Simulation summary

Compound & Space group & System & Method & Remark & ΔHf [eV atom⁻¹] \\
\hline
Hf2 V1 & C2/m, #12 & - & PET-OMat-S (machine-learned potential) & - & 0.11 \\
Ni7 O12 Sc1 & Im-3, #204 & - & N12 & doubtful & -0.98 \\
SrPbSe2 & P4/mmm & - & PET-OMat-S (machine-learned potential) & - & -1.32 \\
Ba1 Ge1 Li2 S4 & P-42_1m, #113 & - & PET-OMat-S (machine-learned potential) & - & -0.91 \\
Cu1 La1 O8 S1 Se1 & P3m1, #156 & - & LDA & doubtful: it includes the strain energy of another functional's geometry & -1.78 \\
Bi3 In1 Se6 & R-3m, #166 & R-3m configuration, 17% heteroatomic pairs & optPBE-vdW & doubtful: it includes the strain energy of another functional's geometry & -0.41 \\
Ba1 Ge2 Ir1 Pb1 & I4mm, #107 & - & LDA & - & -0.48 \\
Ba1 Hg4 Sr2 & Immm, #71 & - & r2SCAN+SOC & doubtful: it includes the strain energy of another functional's geometry & -0.64 \\